Simulation summary

At the r2SCAN+rVV10 level, CsBi3S5 (space group Pnma) shows a principal EFG component Vzz at the Cs site of -10.9 ×10²¹ V/m², a Cs quadrupolar asymmetry parameter ηQ of 0.61, an absolute value of eQV_zz/h at the cesium nucleus of 0.902 MHz and a Cs NQR frequency ν_NQR (highest line) of 0.186 MHz. At the r2SCAN level, tetragonal SrPd₂S₃ (space group P4₁2₁2) shows a principal EFG component Vzz at the Sr site of -4.27 ×10²¹ V/m², a Sr quadrupolar asymmetry parameter ηQ of 0.39, an absolute value of eQV_zz/h at the strontium nucleus of 31.5 MHz and a Sr NQR frequency ν_NQR (highest line) of 5.18 MHz. According to r2SCAN, PdTi3S6 (space group P-31c) has a principal EFG component Vzz at the S site of 4.83 ×10²¹ V/m², a S quadrupolar asymmetry parameter ηQ of 0.12, an absolute value of eQV_zz/h at the sulfur nucleus of 8.11 MHz and a S NQR frequency ν_NQR (highest line) of 4.06 MHz. According to r2SCAN+rVV10, trigonal LiSrScCl₆ (space group P-31c) has a principal EFG component Vzz at the Li site of -0.007 ×10²¹ V/m², a Li quadrupolar asymmetry parameter ηQ of 0.00, an absolute value of eQV_zz/h at the lithium nucleus of 0.0066 MHz, a Li NQR frequency ν_NQR (highest line) of 0.0033 MHz, a principal EFG component Vzz at the Sr site of -0.80 ×10²¹ V/m² and a Sr quadrupolar asymmetry parameter ηQ of 0.00. At the r2SCAN level, hexagonal LaFe₆Sn₆ (space group P6/mmm) shows a principal EFG component Vzz at the La site of -1.04 ×10²¹ V/m², a La quadrupolar asymmetry parameter ηQ of 0.00, an absolute value of eQV_zz/h at the lanthanum nucleus of 5.18 MHz, a La NQR frequency ν_NQR (highest line) of 1.11 MHz, a principal EFG component Vzz at the Fe site of 3.24 ×10²¹ V/m² and a Fe quadrupolar asymmetry parameter ηQ of 0.66. At the r2SCAN level, tetragonal Mg₂AgGa (space group P4/mmm) shows a principal EFG component Vzz at the Mg site of -0.34 ×10²¹ V/m², a Mg quadrupolar asymmetry parameter ηQ of 0.81, an absolute value of eQV_zz/h at the magnesium nucleus of 1.65 MHz, a Mg NQR frequency ν_NQR (highest line) of 0.451 MHz, a principal EFG component Vzz at the Ag site of -2.04 ×10²¹ V/m² and an Ag quadrupolar asymmetry parameter ηQ of 0.00. According to r2SCAN, La6PdIn3 (space group P21/m) has a principal EFG component Vzz at the Pd site of 3.77 ×10²¹ V/m², a Pd quadrupolar asymmetry parameter ηQ of 0.44, an absolute value of eQV_zz/h at the palladium nucleus of 60.2 MHz and a Pd NQR frequency ν_NQR (highest line) of 17.4 MHz. At the r2SCAN+rVV10 level, trigonal CsRb₃Au₆S₅ (space group P31m) shows a principal EFG component Vzz at the Cs site of -7.65 ×10²¹ V/m², a Cs quadrupolar asymmetry parameter ηQ of 0.00, an absolute value of eQV_zz/h at the cesium nucleus of 0.634 MHz, a Cs NQR frequency ν_NQR (highest line) of 0.136 MHz, a principal EFG component Vzz at the Rb site of 2.21 ×10²¹ V/m² and a Rb quadrupolar asymmetry parameter ηQ of 0.85. According to r2SCAN, IrPdSn2 (space group Pmc21) has a principal EFG component Vzz at the Pd site of -7.12 ×10²¹ V/m², a Pd quadrupolar asymmetry parameter ηQ of 0.36, an absolute value of eQV_zz/h at the palladium nucleus of 114 MHz and a Pd NQR frequency ν_NQR (highest line) of 33.3 MHz. According to r2SCAN, Y12Co6Pt (space group Im-3) has a principal EFG component Vzz at the Pt site of 0.00 ×10²¹ V/m². According to r2SCAN, BaTi12S16 (space group Cm) has a principal EFG component Vzz at the Ba site of 12.4 ×10²¹ V/m², a Ba quadrupolar asymmetry parameter ηQ of 0.01, an absolute value of eQV_zz/h at the barium nucleus of 70.6 MHz and a Ba NQR frequency ν_NQR (highest line) of 35.3 MHz. At the r2SCAN+U level, triclinic Mg₄CoO₅ (space group P-1) shows a principal EFG component Vzz at the Co site of 10.5 ×10²¹ V/m², a Co quadrupolar asymmetry parameter ηQ of 0.21, an absolute value of eQV_zz/h at the cobalt nucleus of 107 MHz and a Co NQR frequency ν_NQR (highest line) of 22.8 MHz. At the r2SCAN level, monoclinic Ba₂RhZn₂ (space group C2/m) shows a principal EFG component Vzz at the Rh site of 4.85 ×10²¹ V/m² and a Rh quadrupolar asymmetry parameter ηQ of 0.49. At the r2SCAN level, orthorhombic BaRhGa₂ (space group Cmcm) shows a principal EFG component Vzz at the Ba site of -11.4 ×10²¹ V/m², a Ba quadrupolar asymmetry parameter ηQ of 0.72, an absolute value of eQV_zz/h at the barium nucleus of 64.9 MHz, a Ba NQR frequency ν_NQR (highest line) of 35.1 MHz, a principal EFG component Vzz at the Rh site of 8.36 ×10²¹ V/m² and a Rh quadrupolar asymmetry parameter ηQ of 0.16. At the r2SCAN level, tetragonal SrPd₉Sb₂ (space group I4₁/amd) shows a principal EFG component Vzz at the Sr site of 0.88 ×10²¹ V/m², a Sr quadrupolar asymmetry parameter ηQ of 0.00, an absolute value of eQV_zz/h at the strontium nucleus of 6.49 MHz, a Sr NQR frequency ν_NQR (highest line) of 1.08 MHz, a principal EFG component Vzz at the Sb site of 9.68 ×10²¹ V/m² and a Sb quadrupolar asymmetry parameter ηQ of 0.49. At the r2SCAN level, tetragonal Sr₂Pd₃ZnSn₄ (space group P-4m2) shows a principal EFG component Vzz at the Sr site of 2.27 ×10²¹ V/m², a Sr quadrupolar asymmetry parameter ηQ of 0.52, an absolute value of eQV_zz/h at the strontium nucleus of 16.7 MHz, a Sr NQR frequency ν_NQR (highest line) of 2.73 MHz, a principal EFG component Vzz at the Zn site of -1.11 ×10²¹ V/m² and a Zn quadrupolar asymmetry parameter ηQ of 0.00. According to r2SCAN+rVV10, RbAtBr4 (space group C2/c) has a principal EFG component Vzz at the Rb site of 2.20 ×10²¹ V/m², a Rb quadrupolar asymmetry parameter ηQ of 0.75, an absolute value of eQV_zz/h at the rubidium nucleus of 7.10 MHz, a Rb NQR frequency ν_NQR (highest line) of 3.87 MHz, a principal EFG component Vzz at the At site of -359 ×10²¹ V/m² and an At quadrupolar asymmetry parameter ηQ of 0.01. According to r2SCAN, orthorhombic V₃ZnC (space group Cmcm) has a principal EFG component Vzz at the Zn site of 5.50 ×10²¹ V/m², a Zn quadrupolar asymmetry parameter ηQ of 0.90, an absolute value of eQV_zz/h at the zinc nucleus of 16.2 MHz, a Zn NQR frequency ν_NQR (highest line) of 4.36 MHz, a principal EFG component Vzz at the C site of 0.58 ×10²¹ V/m² and a C quadrupolar asymmetry parameter ηQ of 0.07. At the r2SCAN level, monoclinic Ba₂LuAg₅S₆ (space group C2/m) shows a principal EFG component Vzz at the Ba site of 2.59 ×10²¹ V/m², a Ba quadrupolar asymmetry parameter ηQ of 0.67, an absolute value of eQV_zz/h at the barium nucleus of 14.8 MHz, a Ba NQR frequency ν_NQR (highest line) of 7.93 MHz, a principal EFG component Vzz at the Lu site of 6.86 ×10²¹ V/m² and a Lu quadrupolar asymmetry parameter ηQ of 0.30. At the r2SCAN level, monoclinic Pd₆AgAs (space group C2/m) shows a principal EFG component Vzz at the Ag site of -2.27 ×10²¹ V/m², an Ag quadrupolar asymmetry parameter ηQ of 0.55, a principal EFG component Vzz at the As site of -7.55 ×10²¹ V/m², an As quadrupolar asymmetry parameter ηQ of 0.30, an absolute value of eQV_zz/h at the arsenic nucleus of 56.8 MHz and an As NQR frequency ν_NQR (highest line) of 28.8 MHz. According to r2SCAN, tetragonal IrCuZn₂ (space group I4/mmm) has a principal EFG component Vzz at the Cu site of 4.41 ×10²¹ V/m², a Cu quadrupolar asymmetry parameter ηQ of 0.00, an absolute value of eQV_zz/h at the copper nucleus of 23.5 MHz, a Cu NQR frequency ν_NQR (highest line) of 11.7 MHz, a principal EFG component Vzz at the Zn site of -2.09 ×10²¹ V/m² and a Zn quadrupolar asymmetry parameter ηQ of 0.00. According to r2SCAN+rVV10, Cd3Te2S (space group P3m1) has a principal EFG component Vzz at the S site of -2.82 ×10²¹ V/m², a S quadrupolar asymmetry parameter ηQ of 0.00, an absolute value of eQV_zz/h at the sulfur nucleus of 4.74 MHz and a S NQR frequency ν_NQR (highest line) of 2.37 MHz. According to r2SCAN+rVV10, monoclinic Ca₂RhBi₂ (space group C2/m) has a principal EFG component Vzz at the Rh site of 5.03 ×10²¹ V/m² and a Rh quadrupolar asymmetry parameter ηQ of 0.04. According to r2SCAN, rhombohedral Zr₃C (space group R-3m) has a principal EFG component Vzz at the C site of 0.21 ×10²¹ V/m² and a C quadrupolar asymmetry parameter ηQ of 0.00. According to r2SCAN, triclinic YCuW₂O₈ (space group P-1) has a principal EFG component Vzz at the Y site of 7.41 ×10²¹ V/m², an Y quadrupolar asymmetry parameter ηQ of 0.73, a principal EFG component Vzz at the Cu site of -8.66 ×10²¹ V/m², a Cu quadrupolar asymmetry parameter ηQ of 0.38, an absolute value of eQV_zz/h at the copper nucleus of 46.1 MHz and a Cu NQR frequency ν_NQR (highest line) of 23.6 MHz. According to r2SCAN+rVV10, rhombohedral K₃La₃HfTe₈ (space group R-3m) has a principal EFG component Vzz at the K site of -0.86 ×10²¹ V/m², a K quadrupolar asymmetry parameter ηQ of 0.23, an absolute value of eQV_zz/h at the potassium nucleus of 1.25 MHz, a K NQR frequency ν_NQR (highest line) of 0.632 MHz, a principal EFG component Vzz at the La site of 3.41 ×10²¹ V/m² and a La quadrupolar asymmetry parameter ηQ of 0.02. At the r2SCAN+rVV10 level, orthorhombic CaBi₂S₄ (space group Cmcm) shows a principal EFG component Vzz at the Ca site of 2.77 ×10²¹ V/m², a Ca quadrupolar asymmetry parameter ηQ of 0.52, an absolute value of eQV_zz/h at the calcium nucleus of 2.73 MHz, a Ca NQR frequency ν_NQR (highest line) of 0.568 MHz, a principal EFG component Vzz at the Bi site of -10.2 ×10²¹ V/m² and a Bi quadrupolar asymmetry parameter ηQ of 0.23. According to r2SCAN+rVV10, orthorhombic RbTlMoS₄ (space group Cmcm) has a principal EFG component Vzz at the Mo site of 0.14 ×10²¹ V/m², a Mo quadrupolar asymmetry parameter ηQ of 0.16, an absolute value of eQV_zz/h at the molybdenum nucleus of 0.075 MHz and a Mo NQR frequency ν_NQR (highest line) of 0.022 MHz. According to r2SCAN, trigonal K₂PdC₂ (space group P-3m1) has a principal EFG component Vzz at the K site of 2.79 ×10²¹ V/m², a K quadrupolar asymmetry parameter ηQ of 0.00, an absolute value of eQV_zz/h at the potassium nucleus of 4.06 MHz, a K NQR frequency ν_NQR (highest line) of 2.03 MHz, a principal EFG component Vzz at the C site of -5.09 ×10²¹ V/m² and a C quadrupolar asymmetry parameter ηQ of 0.00. At the r2SCAN+rVV10 level, Mg(HF)2(AsF6)2 (space group P-1) shows a principal EFG component Vzz at the Mg site of -0.72 ×10²¹ V/m², a Mg quadrupolar asymmetry parameter ηQ of 0.59, an absolute value of eQV_zz/h at the magnesium nucleus of 3.48 MHz, a Mg NQR frequency ν_NQR (highest line) of 0.986 MHz, a principal EFG component Vzz at the As site of 3.14 ×10²¹ V/m² and an As quadrupolar asymmetry parameter ηQ of 0.70. At the r2SCAN level, Bi2(SO4)(TeO3)2 (space group C2/c) shows a principal EFG component Vzz at the Bi site of -36.7 ×10²¹ V/m², a Bi quadrupolar asymmetry parameter ηQ of 0.28, an absolute value of eQV_zz/h at the bismuth nucleus of 375 MHz, a Bi NQR frequency ν_NQR (highest line) of 62.0 MHz, a principal EFG component Vzz at the Te site of -49.6 ×10²¹ V/m² and a Te quadrupolar asymmetry parameter ηQ of 0.18. At the r2SCAN level, Mg2NbIr3 (space group Cmmm) shows a principal EFG component Vzz at the Nb site of 0.43 ×10²¹ V/m², a Nb quadrupolar asymmetry parameter ηQ of 0.71, an absolute value of eQV_zz/h at the niobium nucleus of 3.31 MHz and a Nb NQR frequency ν_NQR (highest line) of 0.528 MHz.